Simulation summary

r²SCAN predicts that Pb in contact with SiGe (110) has a specific interfacial energy of 0.735 J m-2.
r²SCAN gives Rh$_{2}$Ge in contact with InP (110) a specific interfacial energy of 0.349 J m-2.
r²SCAN predicts that Mo3Ge on SiGe(110) has a specific interfacial energy of 1.29 J m-2.
r²SCAN predicts that Pt in contact with CdTe (001) has a specific interfacial energy of 0.448 J m-2.